According to rev-vdW-DF2, CHC(CH)N* → CHCCH* + N* on Mo(111) (remark: this method missed its lab check) has a forward barrier Ea,fwd, referenced to the adsorbed reactant of 0.70 eV. According to optB88-vdW//rev-vdW-DF2, the step with initial state cyclo[CCCHCHCHCH]* and final state CCHCHCHCHC* on Ru (10-11) (remark: the same calculation in rev-vdW-DF2 missed its lab check) has a forward barrier Ea,fwd, referenced to the adsorbed reactant of 1.34 eV.